Task: estimate the rev-vdW-DF2//r²SCAN+rVV10 result for the etch step *Ga + *OH + HBr(g) → *Ga-Br + H2O(g) (HBr turning OH into H2O) on OH- and H-covered (10-10) face of GaN (one OH on each topmost gallium, one H on each topmost nitrogen) (0.99 nm² cell) (remark: not checked against measurements).
Answer: E_rxn (non-interacting products minus non-interacting reactants) -0.66 eV, reaction energy from separated reactants to adsorbed products -1.30 eV and desorption energy of the gas-phase product 0.64 eV

Q: What does ωB97X-D3(BJ) give for the gas-phase conversion of Rh(CH2CHCH2)3 to Rh(CH2CHCH2)2I via protonolysis by HI with release of CH3CHCH2?
A: The entropy of activation at 298 K with respect to the free reactants (singlet channel, 1 bar standard state) is -151.8 J/(mol K) and the zero-point energy of the singlet transition state relative to the separated reactants is 2.9 kJ mol⁻¹.

Task: estimate the HSE06 result for interstitial N next to interstitial O in 4H-SiC [P63mc] (in its lowest form at each charge) (remark: not checked against measurements).
Answer: relaxation volume for q = +1, E_F at the VBM 17.4 Å^3, relaxation volume (charge state +1, electron reservoir at the CBM) 17.7 Å^3, dE_f/dε_∥ ((001) biaxial strain, tension positive, charge state +1, E_F = E_VBM) -272 meV/%, lowest slope of formation energy vs. tensile strain among defect orientations, uniaxial stress along [100], charge +1, Fermi level at the valence band maximum -153 meV/% and upper limit over orientations of the formation energy vs. tensile strain slope, uniaxial stress along [100], charge +1, Fermi energy at the valence band edge -21 meV/%

Q: What does r²SCAN+rVV10 give for HfCl4 adsorbed on a full inhibitor layer of 2,2,6,6-tetramethyl-3,5-heptanedione (enol) (bound by Hthd → C11H19O2* + ½ H2; 1.3 per nm²) on clean Cu(111) surface (1.48 nm² cell) (remark: the inhibitors move aside, over an unknown barrier)?
A: The shortest Cl–Cu distance between the molecule and the surface (Cl in the molecule, Cu in the surface) is 3.51 Å, the z(Hf, precursor) − z(top heavy atom, undisturbed layer) is 0.4 Å and the q_Bader of the adsorbed molecule is -0.03 e.

Task: estimate the r²SCAN+rVV10 result for MoO2Cl2 adsorbed on a full inhibitor layer of butyltrihydroxysilane (bound by Si(nBu)(OH)3 → SiC4H11O3* + ½ H2; 5.6 per nm²), less one molecule per cell, on bare TiN(100) (1.78 nm² cell) (remark: it binds more strongly between the inhibitors).
Answer: shortest Cl–H distance between the molecule and an inhibitor (Cl in the molecule, H in the inhibitor) 2.37 Å, shortest Mo–O distance between the molecule and an inhibitor (Mo in the molecule, O in the inhibitor) 1.97 Å, z(Mo, precursor) − z(top heavy atom, undisturbed layer) -3.2 Å and q_Bader of the adsorbed molecule -0.30 e

Task: estimate the r²SCAN ΔSCF on r²SCAN+rVV10 geometries result for an Al atom (in C4H10Al; bonded to 2 C, and to Cl of the surface) of reacted AlEt3 (split into C4H10AlCl (with Cl from the slab, with no bond to the surface) and C2H5 (on Si)) on Cl–Si(100)(2×1) with one Si–Cl bond per dimer atom (coverage 0.85 per nm²) (remark: its lab check passed, but had no case like this; its calibration, in a metal, may not carry over; other products may be lower).
Answer: Al 2p3/2 binding energy (referenced to the vacuum level of the adsorbate-free surface, calibrated to one measured line) 78.79 eV

Q: What does r2SCAN give for a Si interstitial in aluminum arsenide (AlAs) (remark: the spin is unsure; a lower state may be missing; the guest may have taken a host atom's site)?
A: The no. of unpaired electrons for defect charge +4 is 0.0.

Q: What does transition-state theory on r²SCAN+rVV10 give for the reaction O-[C4H12NSi]* + HfCl4 → O-HfCl3* + [C4H12NSi]Cl at a full inhibitor layer of bis(dimethylamino)dimethylsilane (bound by SiMe2(NMe2)2 + H* → SiC4H12N* + C2H7N; 1.4 per nm²), less one molecule per cell, on Cu2O(100) with 5.6 bridging OH per nm² (a model of copper's native oxide) (1.43 nm² cell, gas at 10 Pa) (remark: not checked against measurements; with estimated vibrations)?
A: The log10 of the attempt frequency for reaction from the adsorbed state in s⁻¹ at 250 °C is 13.1.

Q: What does RPBE//rev-vdW-DF2 give for the reaction Ta(NH2)Br2* → Ta(NH)Br2* + H* on N-terminated ε-TaN(10-11)?
A: The activation energy from the adsorbed reactant is 1.13 eV.

Q: What does scalar-relativistic Hartree-Fock give for the N + Xe system (two neutral atoms in free space) (lowest electronic state found, spin-unrestricted) (remark: unlike r2SCAN's)?
A: The excess of α over β electrons at an interatomic distance of 2 Å is 3.

Q: What does r2SCAN give for Th-segregated Ir(111)/wz-AlN(000-1) coincidence interface, N-terminated (one solute atom per 0.77 nm², matched at 4:3 surface cells, rotated by 30°, AlN strained by 1% and 1%) (remark: not checked against measurements; an idealized interface, with no sites tried inside the AlN; includes a transfer of charge that parted faces wouldn't have)?
A: The free-surface segregation energy of a solute from a substitutional site in bulk Ir to the AlN fracture surface (negative if bound) is -7.13 eV.

Q: What does r²SCAN on HSE06 geometries give for the H–vacancy complex (H_i–Va_Si) in alpha-quartz silicon dioxide (charge 0, spin 1/2, about C1 symmetry, nucleus: O with 2 Si at 1.69 to 1.70 Å, part of the defect, 2.9 Å from the atom with the most spin) (remark: in a test radical the isotropic part was over 25% off the all-electron value)?
A: The ¹⁷O A_iso is 0.87 MHz and the A_dip(¹⁷O) (A∥ = A_iso + 2A_dip) is -0.31 MHz.

Q: What does rev-vdW-DF2 give for As-for-S substitution in a freestanding monolayer of GaS (remark: a lower bound, as the guest's own compounds aren't counted; not checked against measurements)?
A: The ΔH_f(q = 0), Ga-rich, As referenced to its elemental solid is 0.80 eV and the ΔH_f(q = 0), S-rich, As referenced to its elemental solid is 2.08 eV.

Task: estimate the HSE06 on r²SCAN+rVV10 geometries result for Mg-substituted wurtzite Al0.75Sc0.25N, 12.5% on cation sites, with 4.17% of N sites vacant to compensate (stress-free, one quasi-random Al30Sc12Mg6N46 cell, uniform polarization reversal through the layered hexagonal structure).
Answer: calculated E_gap (at the transition state) 1.46 eV

Q: What does r²SCAN+rVV10 give for wurtzite AlN with La on 33.3% of the cation sites ((0001) film at +3% biaxial strain, one quasi-random Al32La16N48 cell)?
A: The mean Al charge state from Bader partitioning, positive for electron loss is 2.46 e, the mean La charge state from Bader partitioning, positive for electron loss is 1.81 e and the mean N charge state from Bader partitioning, positive for electron loss is -2.25 e.

Q: What does r²SCAN+rVV10 give for a vacancy of Mo beside O on S's site in free-standing monolayer 2H-MoS2 (remark: not checked against measurements)?
A: The E_bind (neutral pair from neutral constituents, > 0 is attractive) is 0.36 eV.

Task: estimate the transition-state theory on rev-vdW-DF2//r²SCAN+rVV10 result for the reaction N-H* + HfCl4 → N-HfCl3* + HCl at a full inhibitor layer of trichloro(propyl)silane (bound by Si(nPr)Cl3 + H* → SiC3H7Cl2* + HCl; 2.6 per nm²) on amorphous Si3N4, surface groups: 4.3 NH2/nm² + 4.3 NH/nm² (1.16 nm² cell, gas at 10 Pa) (remark: not checked against measurements; an unconfirmed saddle; its edge-sharing tetrahedra may be unusually reactive; one patch of a glass that a learned potential made; the slab has a lower form; with estimated vibrations).
Answer: Arrhenius activation energy of the reaction from the adsorbed state at 250 °C 2.10 eV, decadic logarithm of the rate coefficient in s⁻¹ for reaction out of the adsorbed state at 250 °C -7.1, decadic logarithm of the reverse reaction rate constant, k in s⁻¹, at 250 °C 3.9 and base-10 logarithm of the reactive sticking coefficient, 250 °C -20.6

Task: estimate the scalar-relativistic r²SCAN result for an isolated pair of neutral Na and Te atoms (lowest electronic state found) (remark: the basis may hold a barely bound electron too tightly).
Answer: HOMO eigenvalue at an interatomic distance of 0.2 Å -0.98 eV and HOMO eigenvalue at an interatomic distance of 0.4 Å -0.02 eV

Q: What does r²SCAN+rVV10//rev-vdW-DF2 give for the reaction Rh(acac)3(g) + 69/2 H2O2(g) → Rh(s) + 15 CO2(g) + 45 H2O(g) (acac: acetylacetonate) (remark: this method missed its lab check, putting depositions too far uphill)?
A: The electronic energy of reaction is -109.02 eV, the Δ_rG at 200 °C, p_i = 1 bar for every gas is -125.95 eV, the Δ_rG at 300 °C, p_i = 1 bar for every gas is -129.27 eV and the Δ_rG at 400 °C, p_i = 1 bar for every gas is -132.52 eV.

Q: What does ωB97X-D3(BJ) give for gaseous SiCl2(CH2CH2CH3)(OSiH2OSiH2OH)?
A: The permanent dipole moment is 1.01 D.

Q: What does TASK on r²SCAN geometries give for GaAs (F-43m) at a substitutional Ge doping level of 6.9×10²⁰ cm⁻³ (Ga-site dopant fraction x = 3.12%) (periodic array of neutral dopants, at the undoped r2SCAN lattice, no spin-orbit coupling) (remark: not checked against measurements; its carriers are neither clearly free nor bound)?
A: The CBM-referenced L-valley energy of the dopant-free host is 0.337 eV.

Q: What does r²SCAN+rVV10 give for the band of the torsion of CH3 bonded to C (mixed with the skeletal bend at N bonded to two C and Hf; 2 modes per cell) at the reacting site after the step O-H* + Hf(NEtMe)4 → O-Hf(NEtMe)3* + HNEtMe on Ge(100)-(2×1), with one OH and one H on each dimer, and every OH on the same side of the row (1.3 nm² cell) (remark: not checked against measurements; this method's intensities are noisy on Si and Ge, and weak ones by twofold or more; the product may have lower forms)?
A: The per-cell infrared absorption intensity for light polarized normal to the surface is 3.7 km/mol.

Q: What does r²SCAN+rVV10 give for Gd-substituted polar orthorhombic ZrO2 with Gd on 6.25% of cation sites and 1.56% of the O sites vacant to compensate it ((111) film at -1% biaxial strain, one quasi-random Zr30Gd2O63 cell, uniform polarization reversal through the tetragonal structure) (remark: this method missed its lab check; real films switch at far lower fields)?
A: The intrinsic coercive field from the maximum slope of the switching path, forward is 7.9 MV/cm and the E_c,int from the path's maximum slope, backward direction is 4.9 MV/cm.

Task: estimate the HSE06-D3(BJ)//r²SCAN+rVV10 result for the reaction SiMe3(NMe2) → SiMe3* + NMe2* (SiMe3(NMe2) = (dimethylamino)trimethylsilane) on aminated monoclinic HfO2(001), with 3.8 bridging NH2 and 3.8 bridging OH per nm² (1.06 nm² cell) (remark: not checked against measurements; the slab has a lower form).
Answer: reaction energy to the adsorbed products, relative to the separated reactants -0.06 eV

Task: estimate the HSE06 result for O vacancy near the amorphous HfO2/amorphous InGa3Zn2O8 interface (0.2 Å into the amorphous HfO2 from interface 1, at a site bonded to 2 Hf + 1 In) (remark: one site in one model; shallow levels aren't counted; includes a wider rearrangement of the stack; a lower structure may be missing).
Answer: Fermi-level-independent charge state in the band gap of amorphous InGa3Zn2O8 2 e

Q: What does r²SCAN+rVV10 on r²SCAN geometries give for an extra Mo atom in phosphosilicate glass with one P to eight Si (charge 0, mean over cells' lowest sites) (remark: not checked against measurements; the glass is a bond-switching model)?
A: The E_sol vs. bulk Mo is 2.79 eV and the solution energy with a gas-phase Mo atom as reference is -3.19 eV.

Q: What does r²SCAN + T-matrix and Boltzmann transport give for Pd on C's site in C [Fd-3m] (charge -1, 3 unpaired electrons, no free-carrier scattering, 1e20 defects/cm³) (remark: this method missed its lab check on dopants that give free carriers; leaves out scattering by the defect's spin or reorientation)?
A: The mean defect scattering rate of 4 THz phonons is 12 ns⁻¹, the mean defect scattering rate of 6 THz phonons is 960 ns⁻¹, the mean defect scattering rate of 8 THz phonons is 56 ns⁻¹, the mean defect scattering rate of 12 THz phonons is 48 ns⁻¹, the mean defect scattering rate of 16 THz phonons is 110 ns⁻¹ and the mean defect scattering rate of 24 THz phonons is 120 ns⁻¹.

Task: estimate the ωB97M-V//ωB97X-D3(BJ) result for gaseous [AlI3]2 (name: aluminium triiodide dimer).
Answer: iodine 5p content of the orbital containing the added electron in the rearranged negative ion 55 %, aluminum 3p content of the orbital containing the added electron in the rearranged negative ion 23 %, aluminum 3s content of the orbital containing the added electron in the rearranged negative ion 12 %, excess-electron orbital weight outside the occupied shells of the isolated atoms (rearranged anion) 9 % and RMS orbital radius r_rms of the additional electron in the rearranged negative ion 2.7 Å

Q: What does r2SCAN give for an O atom (bonded to 4 In; 3.93 Å from the defect) at interstitial H (charge -1; as a hydroxyl; nearest metals Zn at 2.4 Å, Zn at 2.5 Å, In at 2.5 Å, In at 2.9 Å and In at 3.3 Å) in amorphous indium gallium zinc oxide with an atomic ratio of In:Ga:Zn = 5:1:3 (remark: such values missed their lab check; a learned potential made the glass; it may ionize in a larger cell; metals trap two of the electrons, and in HSE06 such forms are almost never as stable as charge +1; includes a lasting rearrangement of the glass)?
A: The nuclear quadrupole coupling constant C_Q of ¹⁷O is -1.50 MHz and the asymmetry parameter η of the electric field gradient tensor is 0.69.

Q: What does rev-vdW-DF2 give for a single tin atom substituted into the ruthenium lattice 4.6 Å beneath the (10-10) face (remark: this method missed its lab check on pure metals)?
A: The substitution energy E_sub (Sn from solid α-Sn, Ru to solid Ru) is 0.84 eV.

Q: What does r²SCAN with semicore states give for an O atom (bonded to 1 Ga and 3 Zn at 1.84 to 2.10 Å) in a-InGaZnO4 obtained at a quenching rate of 3 K ps⁻¹ (defect-free, quenched sample 3) (remark: such values missed their lab check; a learned potential made the glass)?
A: The nuclear quadrupole coupling constant C_Q of ¹⁷O is -2.88 MHz.

Task: estimate the rev-vdW-DF2 result for cyclo[CH2CH2CH2CH2CH2]* + * → cyclo[CH2CH2CH2CH2CH]* + H* over Mo(110) (remark: not checked against measurements).
Answer: ΔE_rxn (species adsorbed separately) -0.70 eV